{"compound": "InGaZnO4 in the amorphous state", "system": "Ga atom (with a share of the trapped electrons; neighbours O at 1.85, 1.86 and 1.93 Å; nearest metal In at 2.73 Å; 1.71 Å from the defect) at an O vacancy (charge 0; the missing O was bonded to 2 In and 1 Ga; nearest metals In at 1.4 Å, Ga at 1.7 Å, In at 2.2 Å, Ga at 3.7 Å and Ga at 3.7 Å)", "method": "r2SCAN", "remark": "a learned potential made the glass", "change in s-orbital occupation in the atomic sphere relative to the same atom in the defect-free structure": 0.07}
{"compound": "amorphous SiO2 with 4.1×10¹⁴ OH/cm²", "system": "reaction O-H* + HfCl4 → O-HfCl3* + HCl at a full inhibitor layer of acetic acid (bound by AcOH + OH* → C2H3O2* + H2O; 3.4 per nm²), less one molecule per cell,, lateral cell area 1.45 nm², under 10 Pa of gas", "method": "transition-state theory on r2SCAN+rVV10", "remark": "not checked against measurements; one patch of a glass that a learned potential made; the slab has a lower form; with estimated vibrations", "log10 of the net rate per site in s⁻¹ at 150 °C, ignoring competing reactions": 3.8, "log10 of the net rate per site in s⁻¹ at 250 °C, ignoring competing reactions": 3.9, "log10 of the net rate per site in s⁻¹ at 350 °C, ignoring competing reactions": 3.4}